Computed values

When the gas-phase dissociative electron attachment e⁻ + As(OMe)2 → As(OMe) + OCH3⁻ is calculated with PBE0-D3(BJ)//ωB97X-D3(BJ) (remark: not checked against measurements), the 0 K thermochemical limit for the reaction is 1.50 eV.

We ran RPBE on rescaled r²SCAN geometries on an unsupported 0.59-nm-thick nanosheet with (001) faces, made of tetragonal NbAs (niobium monoarsenide) [I41md] (non-symmetric slab, 4 layers of atoms, niobium-terminated upper face decorated with ordered hydrogen adatoms at an areal density of 8.3 nm⁻²) (remark: not checked against measurements) and found that its surface binding energy per adsorbed H atom with respect to ½ H2 (negative if favourable, not ZPE-corrected) is -0.59 eV.